one calcium atom on an unsupported 1T-phase TiS2 monolayer with one sulfur vacancy on the upper side, at the transition state for passing through
functional: r2SCAN+rVV10
deformation energy of the sheet: 4.15 eV

one Ca atom on free-standing monolayer 1T-SnS2 with two S vacancies, one in each face and as close as they can be, at the transition state for passing through
functional: r2SCAN+rVV10
deformation energy of the sheet: 4.72 eV

one O atom on free-standing monolayer h-BN with a single B vacancy whose 3 rim atoms are replaced by O, at the transition state for passing through
functional: r2SCAN+rVV10
remark: bonds of the sheet break open; changing places with one of the sheet's atoms may be far easier
sheet deformation energy: 5.55 eV
net spin magnetisation: 0.00 μB

isolated Zr atom on free-standing monolayer octahedral (1T) PtSe2 with one Pt site vacant, at the transition state for passing through
functional: r2SCAN+rVV10
deformation energy of the sheet: 5.32 eV

Zr adatom on free-standing O-doped 1H-MoSe2 monolayer (one upper-face Se replaced by O), at the transition state for passing through
functional: r2SCAN+rVV10
remark: the top is a crossing of two electronic states; the highest hop lies on one face, not in the crossing
deformation energy of the sheet: 1.01 eV